First-principles data

Q: What does r²SCAN give for the (110) surface of YScN2 (P4/mmm) (9.4 Å film)?
A: The VBM depth below vacuum is 3.2 eV.